At the TPSS level, PdNi4Ag (No. 216) (on the lattice of PdCu4Ag) shows a DOS within ~0.2 eV of EF of 1.389 states/eV per atom, a spin polarisation near the Fermi level of -60.30 % and a max. atomic spin moment ms of 0.540 Bohr magnetons.